| Crystal | System | Theory | Remark | Result |
|---|---|---|---|---|
| amorphous InGaZnO4 | O atom (bonded to 2 In, 1 Ga and 1 Zn; to 3 In, 1 Ga and 1 Zn without the defect; 2.33 Å from the defect) at an O vacancy (charge +2; the missing O was bonded to 3 In and 1 Ga; nearest metals Ga at 2.1 Å, In at 2.3 Å, In at 2.4 Å, In at 2.5 Å and Zn at 3.1 Å) | r2SCAN | such values missed their lab check; a learned potential made the glass; includes a lasting rearrangement of the glass | ¹⁷O quadrupolar coupling constant C_Q -1.75 MHz; EFG asymmetry parameter η 0.85 |
| non-crystalline SiO<sub>2</sub> carrying 4.1 OH per nm² of surface | S atom (in CH3O3S; bonded to 3 O and C) of the adsorbed product of the step OH* + MeSO3H → O3SMe* + H2O, adsorbate coverage of 0.69 per nm² | r2SCAN on r2SCAN+rVV10 geometries | one small patch, and a learned potential made the glass; the surface is metastable, as it has a lower form; the product may have lower forms | Bader charge on S in the ground state 3.17 e; Bader atomic charge q(S) in the core-hole final state, hole charge counted 2.36 e; Bader electrons gained by the adsorbate upon core-hole creation (overestimates the charge transfer) 0.11 |